Calculated properties

| crystal | space group | system | theory | remark | result |
|---|---|---|---|---|---|
| GaAlAs2 (P-4m2) with Mg on 6.25% of the Ga sites (6.8×10²⁰ cm⁻³) | - | ordered alloy, periodic array of neutral dopants, at the undoped r2SCAN lattice, no spin-orbit coupling | r2SCAN | not checked against measurements | Fermi energy measured down from the top of the valence band in the dopant-free host with as many holes and a uniform neutralizing background 0.185 eV |
| In-Ga-O in the amorphous phase (In:Ga at. ratio 1:1) | - | O atom (bonded to 3 In and 1 Ga; 3.46 Å from the defect) at interstitial H (charge +1; as a hydroxyl; nearest metals Ga at 2.4 Å, Ga at 2.5 Å, In at 2.6 Å, In at 2.6 Å and In at 2.7 Å) | HSE06 on r²SCAN geometries | such values missed their lab check; a learned potential made the glass | ¹⁷O C_Q 3.26 MHz |
| tungsten vacancy near the interface of amorphous Al<sub>2</sub>O<sub>3</sub> on monolayer WSe<sub>2</sub> | - | interface 2, 3.2 Å into the single-layer WSe<sub>2</sub>, bonded to 6 Se | HISS | one site in one model; the carrier is trapped on other atoms nearby; the same calculation in HSE06 missed its lab check | (0/-1) charge transition level above the VBM of monolayer WSe<sub>2</sub> 0.47 eV |
| elementary step AlI<sub>3</sub>* → AlI<sub>2</sub>* + I* on the Al termination of Al<sub>3</sub>Ta(110) at 7.2 nm⁻² Br precoverage | - | slab cell with a surface area of 1.4 nm² | harmonic transition-state theory on optB88-vdW//rev-vdW-DF2 | the same calculation in rev-vdW-DF2 missed its lab check on clean surfaces' barriers; the layer has a lower arrangement that the search missed; the surface itself rearranges; counts from the reactant's rearranged layer; may include a further rebuilding of the surface; any barrier to entering the layer is left out; may be too fast, as any rise to the separated fragments isn't counted | log10 of the reactive sticking probability at 300 °C, assuming no blocking by the layer -0.6 |
| diamond (C) | - | Na<sub>C</sub> defect, N↑ − N↓ equivalent to 2 μB at q = -1 and 1 μB at q = -2 | DD-r²SCAN | the spin is unsure; such values missed their lab check | lattice relaxation energy in charge state -1, starting from the relaxed structure of charge state -2 0.14 eV; Huang–Rhys factor S for relaxation in charge state -1 from the geometry of charge state -2 3.6; effective phonon frequency ħΩ for charge state -1 in the -1/-2 configuration coordinate diagram 38 meV; lattice relaxation energy in charge state -2, starting from the relaxed structure of charge state -1 0.14 eV; Huang–Rhys factor S for relaxation in charge state -2 from the geometry of charge state -1 3.8; effective phonon frequency ħΩ for charge state -2 in the -1/-2 configuration coordinate diagram 37 meV |
| amorphous Ga2O3 | - | Ga atom (bonded to 6 O; 3.92 Å from the defect) at interstitial H (charge -1; as a hydroxyl; nearest metals Ga at 2.4 Å, Ga at 2.5 Å, Ga at 2.6 Å, Ga at 2.6 Å and Ga at 2.9 Å) | HSE06 on r²SCAN geometries | such values missed their lab check; a learned potential made the glass; metals trap two of the electrons; includes a lasting rearrangement of the glass | ⁷¹Ga quadrupolar coupling constant C_Q -26.1 MHz |
| amorphous mixed oxide of indium, gallium and zinc in the atomic proportions 1:3:6 | - | Zn atom (neighbours O at 1.93, 1.93, 2.07 and 2.09 Å; nearest metal Zn at 2.71 Å; 3.06 Å from the defect) at interstitial H (charge +1; as a hydroxyl; nearest metals Zn at 2.5 Å, Ga at 2.7 Å, In at 2.8 Å, Zn at 3.0 Å and Zn at 3.1 Å) | LAK ΔSCF on r²SCAN geometries | not checked against measurements; a learned potential made the glass; without the cell's charged background, about 0.2 eV higher per unit of positive charge | Zn 2p BE shift vs. mean Zn BE of the defect-free film 0.65 eV |
| substitutional Nb at a lattice site 0.7 Å below the stepped Mo(321) surface | - | - | BEEF-vdW on rescaled rev-vdW-DF2 geometries | the same calculation in rev-vdW-DF2 missed its lab check on pure metals | substitution energy of Nb for Mo relative to bulk Nb and bulk Mo -0.47 eV; seg. energy (ref. like site at depth 4.0 Å, negative favors this site) -0.10 eV |
| α-MoTe<sub>2</sub> | - | Zn<sub>Mo</sub> defect | r²SCAN+rVV10 | this charge state isn't settled | Zn–Te nearest-neighbour bond length for charge -3 2.74 Å; Zn displacement from the ideal lattice site, charge state -3 0.12 Å |
| amorphous Ga-Zn oxide (Ga:Zn = 1:5) | - | O atom (bonded to 1 Ga and 3 Zn; 3.11 Å from the defect) at an O vacancy (charge +2; the missing O was bonded to 1 Ga and 3 Zn; nearest metals Zn at 2.3 Å, Zn at 2.4 Å, Zn at 2.5 Å, Ga at 3.1 Å and Zn at 3.4 Å) | HSE06 on r²SCAN geometries | such values missed their lab check; a learned potential made the glass; includes a lasting rearrangement of the glass | ¹⁷O C_Q 2.34 MHz |
| clean W(110) + 4.7 H/nm² | - | recoil ejection of W from the surface, one trajectory following a 11.54 eV push of W directly away from the surface along its normal, 10 W-W and 2 W-H bonds holding it, 1.11 Å beneath the uppermost atom, 0.85 nm² cell at 0 K | r²SCAN molecular dynamics | - | upward displacement of the W atom at 161.42 fs 3.52 Å; upward displacement of the W atom at 210.32 fs 4.01 Å; upward displacement of the W atom at 271.33 fs 4.51 Å |
| hydroxylated monoclinic HfO<sub>2</sub>(-111) slab carrying 2.3 bridging and 2.3 terminal OH groups per square nanometer | - | band of the skeletal bend at C bonded to C and three F (mixed with the symmetric C-F stretch of CF bonded to C and two F; skeletal bend at C bonded to C and two O; the highest in wavenumber of 4 such; one mode per cell) at the reacting site after the step OH* + CF3COOH → O2CCF3* + H2O, 1.3 nm² per periodic cell | PBEsol | such values missed their lab check in r2SCAN+rVV10; the product may have lower forms | harmonic vibrational wavenumber ν̃ 703 cm^-1 |
| vapor-phase conversion of Ru(CH<sub>2</sub>CHCH<sub>2</sub>)<sub>2</sub> into RuH(CH<sub>2</sub>CHCH<sub>2</sub>)<sub>2</sub>(CH<sub>3</sub>O) via CH<sub>3</sub>OH oxidative addition | - | - | transition-state theory with Eckart tunneling on PBE0-D3(BJ)//ωB97X-D3(BJ) | the same calculation in ωB97M-V missed its lab check on rates; may be far slower at low pressure | log₁₀ of the second-order rate constant (cm³ molecule⁻¹ s⁻¹) in the infinite-pressure limit at 100 °C -18.4; log₁₀ of the second-order rate constant (cm³ molecule⁻¹ s⁻¹) in the infinite-pressure limit at 200 °C -17.6; log₁₀ of the second-order rate constant (cm³ molecule⁻¹ s⁻¹) in the infinite-pressure limit at 300 °C -17.0; log₁₀ of the second-order rate constant (cm³ molecule⁻¹ s⁻¹) in the infinite-pressure limit at 400 °C -16.6 |
| (2×2)-O/Ru(0001), 0.25 ML in hcp hollow sites | - | band of the antisymmetric C-H stretch of CH3 bonded to N (the highest in wavenumber of 3 such; 9 modes per cell) at the reacting site after the step Hf(NMe2)4 → Hf(NMe2)3* + NMe2*, 1.0 nm² per periodic cell | rev-vdW-DF2 | such values missed their lab check in r2SCAN+rVV10; the product may have lower forms | harmonic vibrational frequency (intensity-weighted average) 2980 cm^-1 |
| VN | P-6m2 | dissolved Pd, rich limits set by the pure elements or spontaneous vacancies, ignoring other compounds | PBEsol on r²SCAN geometries | the same calculation in r2SCAN missed its lab check; this route is in doubt | equilibrium activation energy for diffusion by the V vacancy mechanism, relative to its most stable site (V-rich limit) 7.22 eV; equilibrium activation energy Q for diffusion via N vacancies in the V-rich limit, measured from its lowest-energy site 5.24 eV; equilibrium activation energy Q for diffusion via V vacancies in the N-rich limit, measured from its lowest-energy site 4.46 eV; equilibrium activation energy Q for diffusion via N vacancies in the N-rich limit, measured from its lowest-energy site 13.51 eV |
| amorphous In-Ga oxide (In:Ga = 3:1) | - | Ga atom (bonded to 4 O; 3.95 Å from the defect) at interstitial H (charge +1; as a hydroxyl; nearest metals Ga at 2.4 Å, In at 2.6 Å, In at 2.7 Å, In at 3.4 Å and In at 3.6 Å) | r2SCAN | such values missed their lab check; a learned potential made the glass; the sign means little, as η is near 1 | ⁷¹Ga quadrupolar coupling constant C_Q -19.1 MHz; quadrupolar asymmetry 0.97 |
| monoclinic ZrO<sub>2</sub> | - | Zr vacancy, in the q = -4 charge state | HSE06 (partly with r²SCAN force constants) + T-matrix | not checked against measurements; the defect's scattering is probably a little low; a charged defect's resonance can depend on the cell's size; the change in the bonds probably reaches beyond the atoms calculated; the host's anharmonic force constants fit less well than usual; a lower structure may have been missed; this charge state may not be the stable one | f<sub>res</sub>,min from the phonon scattering phase shifts, sharp or broad resonance 2.8 THz |
| ScI<sub>3</sub>* → ScI<sub>2</sub>* + I* on Al/Sc-terminated Al<sub>3</sub>Sc(111) with 3.4 preadsorbed CH<sub>3</sub>CH(CH<sub>2</sub>)CH<sub>3</sub> per nm² | - | slab cell with a surface area of 1.16 nm² | harmonic transition-state theory on rev-vdW-DF2 | this method missed its lab check on clean surfaces' barriers; the layer rearranges into a higher form than its reference, and a lower one may exist; the barrier may be too high, as the path starts above the reactants' lowest state; the saddle has no imaginary mode on a rigid slab; may be too fast, as any rise to the separated fragments isn't counted | lg(k<sub>fwd</sub>/s⁻¹) at 200 °C 8.4; lg(k<sub>fwd</sub>/s⁻¹) at 300 °C 9.0; lg(k<sub>fwd</sub>/s⁻¹) at 400 °C 9.5 |
| Si(110), with one H on each top Si atom | - | etch step (*Si)(*SiH)2SiH + H2O2(g) → (*Si)(*SiH)2Si(OH) + H2O(g) (H2O2 replacing H), 1.25 nm² cell | r²SCAN+rVV10 | - | Δμ per cell along the outward normal (final minus initial surface, any gaseous product removed) -0.06 e Å |
| gaseous PdMe2(PMe3) | - | name: dimethyl(trimethylphosphine)palladium | binary-encounter-Bethe (BEB) theory on Hartree-Fock orbitals with an ωB97M-V threshold | not checked against measurements | σ<sub>max</sub> (total electron-impact ionization) 24.3 Å²; electron energy E<sub>max</sub> at peak ionization cross section 74 eV |
| a Ga vacancy with added 2 H near the interface of amorphous Al2O3 on amorphous InGaZnO4 | - | 2.2 Å into the amorphous InGaZnO4 from interface 1 | r2SCAN | one site in one model; includes a wider rearrangement of the stack; the passivant doesn't stay bonded at the defect; an unsure charge correction; not checked against measurements | binding energy of 2 H atoms relative to separate interstitials 4.7 Å into amorphous InGaZnO<sub>4</sub> (positive if bound), Fermi level at the amorphous InGaZnO<sub>4</sub> valence-band edge -0.65 eV |
| a Si dangling bond (backed by three O) near the interface of SiO2 on Si(001) (model 3) | - | 3.6 Å into the amorphous SiO2 from interface 2, total charge 0, reaction: Si-H + H2O → Si-OH + H2 | HSE06 + transition-state theory with a kT/h prefactor | one path at one site in one model; an end point may not be fully relaxed; not checked against measurements | order of magnitude, log10(k/s⁻¹), of the forward rate with zero-point vibrational energy correction at 125 °C -4.8; order of magnitude, log10(k/s⁻¹), of the forward rate with zero-point vibrational energy correction at 400 °C 2.7; log10 of the reverse-reaction rate per second with zero-point vibrational energy correction, 125 °C -15.1; log10 of the reverse-reaction rate per second with zero-point vibrational energy correction, 400 °C -3.4 |
| one F atom replacing one O atom in a-InGaZnO<sub>4</sub> | - | O site with Zn–O = 1.96 Å and In–O = 2.03, 2.08 Å before defect formation | DD-PBE0 | a learned potential made the glass; not checked against measurements; one site in one model | Fermi level, counted upwards from the conduction band minimum, at which the ion takes two electrons and parts into a neutral O vacancy and a distant ion (charge +1) -0.16 eV |
| HfZrO4 | Pc | Sc on Hf's site, polar orthorhombic phase, Hf and Zr in alternate (001) planes, charge +1, spin 1, about C1 symmetry, nucleus: Zr with 7 O at 2.10 to 2.24 Å, 2.16 Å from the atom with the most spin | PBEsol on HSE06 geometries | a lower, rearranged state exists; the isotropic part is numerically unsure by about 3 MHz; the isotropic part lacks core polarization | ⁹¹Zr isotropic hyperfine coupling constant 4.48 MHz |
| Sn | I4<sub>1</sub>/amd | β-tin type, [001] shear on (010), remaining stresses relaxed to zero | r2SCAN | - | relative change in shear-plane spacing at 1.4% shear strain 0.0 %; relative change in shear-plane spacing at 3.5% shear strain 0.0 %; relative change in shear-plane spacing at 5.2% shear strain -0.2 %; relative change in shear-plane spacing at 6.1% shear strain -0.4 %; relative change in shear-plane spacing at 7% shear strain -0.7 %; relative change in shear-plane spacing at 7.4% shear strain -0.9 % |
| P-for-Si substitution at the (111) twin boundary of MnP-structure NiSi | - | solute coverage 0.88 atoms/nm² | RPBE | not checked against measurements | segregation energy at the most favorable site relative to the corresponding bulk NiSi site, negative if segregating -0.35 eV |
| tetragonal (P42/nmc) HfO2 with Ga on 9.38% of the cation sites and V on 9.38% of the cation sites | - | stress-free, one quasi-random Hf26Ga3V3O64 cell | LDA | not checked against measurements; the tetragonal cell is distorted, and is tetragonal only on average | calculated band gap (counting any defect levels) 2.16 eV |
| bare (0001) surface of α-quartz SiO<sub>2</sub>, capped by siloxane (Si–O–Si) bridges | - | etch step (*O)3SiF + HCl(g) → (*O)2SiClF + *OH (HCl breaking the Si-O back bond; once the site has reacted with 1 HF), A<sub>cell</sub> = 1.44 nm² | transition-state theory on HSE06-D3(BJ)//r²SCAN+rVV10 | r2SCAN+rVV10 missed its lab check on barriers | log₁₀ of the barrier-crossing rate (s⁻¹ per free site) from the gas phase at 25 °C and 1 Torr -18.1; log₁₀ of the barrier-crossing rate (s⁻¹ per free site) from the gas phase at 250 °C and 1 Torr -9.4; log₁₀ of the barrier-crossing rate (s⁻¹ per free site) from the gas phase at 600 °C and 1 Torr -4.6; log10 k (k in s⁻¹, reaction from the adsorbed state, 25 °C) -12.8; log10 k (k in s⁻¹, reaction from the adsorbed state, 250 °C) -2.7 |
| gas-phase abstraction Al(CH3CH(CH3)O)(CH3)2 + Cl → Al(CH3CH(CH3)O)(CH2)(CH3) + HCl | - | - | ωB97X-D3(BJ) | - | length of the first reactant's carbon–hydrogen bond undergoing reaction 1.10 Å; Mayer bond order (MBO) of the reactive C–H bond in the first reactant 0.93; Hirshfeld atomic charge on aluminum in reactant 1 0.61 e; Hirshfeld atomic charge of the carbon at the reaction centre in the first reactant -0.31 e |
| MgO | Fm-3m | vanadium (V, which isn't a vacancy) on Mg's site, net spin 2 μB at charge +1 and 3 μB at charge 0 | HSE06 | such energies were too low in their lab check | vertical emission energy for recombination of a conduction band electron with the defect in charge state +1 1.54 eV; vertical optical ionization energy, electron to the conduction band, initial charge state 0 4.10 eV; photon energy of vertical emission on hole capture at charge 0, if radiative 2.44 eV; vertical absorption energy for exciting a valence band electron to the defect at charge +1 5.00 eV |
| 2H-MoS<sub>2</sub> | P6<sub>3</sub>/mmc | nearest-neighbor Ta<sub>Mo</sub>–O<sub>S</sub> pair, 2H polytype, at the measured lattice, charge -1, atom: Ta with 1 O at 2.06 Å and 5 S at 2.44 to 2.45 Å, part of the defect | PBEsol ΔSCF on r²SCAN geometries | such values missed their lab check, which had only other elements; the frozen core may make Ta's shifts 10 to 20% too large | ΔE<sub>B</sub>(Ta 4f) relative to Ta_Mo (q = -1) 0.22 eV |
| BN | F-43m | C on N's site next to Mg on B's site, charge +1, spin 1/2, about C1 symmetry, nucleus: N with 4 B at 1.55 to 1.58 Å, 2.39 Å from the atom with the most spin | HSE06 | probably depends on the cell's size | isotropic ¹⁴N hfcc 4.39 MHz; ¹⁴N dipolar HFCC A<sub>dip</sub> (A∥ = A<sub>iso</sub> + 2A_dip) 3.72 MHz; quadrupolar coupling constant C<sub>Q</sub> for nitrogen-14 0.47 MHz; η<sub>EFG</sub> 0.35; Voronoi atomic spin population ρ 0.058 electrons; s-projected spin magnetization within the atom's PAW sphere 0.002 electrons |